Computed values

a-InGaZnO$_4$ (cooling rate 3 K/ps), O atom (bonded to 1 In, 1 Ga and 1 Zn; 3.71 Å from the defect) at an O vacancy (charge 0; the missing O was bonded to 3 In; nearest metals In at 1.7 Å, In at 2.1 Å, In at 2.4 Å, Ga at 2.9 Å and Ga at 3.5 Å) / HSE06 on r²SCAN geometries (remark: such values missed their lab check; a learned potential made the glass) / quadrupole coupling C_Q of ¹⁷O: -4.41 MHz